First-principles data

LDA run on AlGa₂NAs₂ in Imm2 (remark: without LO-TO splitting) finished: top optical phonon = 497 cm-1
PBEsol run on W₂Co in Cmmm (remark: without LO-TO splitting) finished: top optical phonon = 236 cm-1
GFN1-xTB (tight binding) run on In₅GaP₅As in P3m1 (remark: without LO-TO splitting) finished: top optical phonon = 362 cm-1
N12 run on SrAuAs in P6₃/mmc (remark: without LO-TO splitting) finished: top optical phonon = 156 cm-1
LDA run on ordered Sc₃Si₀.₅Ge₀.₅C in Fm3̄m (remark: without LO-TO splitting) finished: top optical phonon = 592 cm-1
rVV10 run on Y2In2Se5S in Cm, -3% uniaxial strain along [001] (remark: without LO-TO splitting) finished: top optical phonon = 269 cm-1
HSE06+D3(BJ) run on Cu2SiO3 in Cmc21, -1.6% biaxial strain in the (100) plane (remark: without LO-TO splitting) finished: top optical phonon = 1155 cm-1
rigid-ion Morse (force field) run on CaMnSi2O6 in R-3, -1% uniaxial strain along [11-20] (remark: without LO-TO splitting) finished: top optical phonon = 923 cm-1
PET-OMat-S (machine-learned potential) run on ordered Cs₂CdSn₀.₅Si₀.₅ in Amm2, using the Cs₄Zn₂SnSi cell parameters (remark: without LO-TO splitting) finished: top optical phonon = 286 cm-1
rev-vdW-DF2 run on SiI₄ in I4̄2m (remark: without LO-TO splitting) finished: top optical phonon = 385 cm-1
rev-vdW-DF2 run on ZnGeS₂ in P3m1 (remark: without LO-TO splitting) finished: top optical phonon = 326 cm-1
r2SCAN run on CdAlAsS in R3m, on the lattice of CdGaAsS (remark: without LO-TO splitting) finished: top optical phonon = 411 cm-1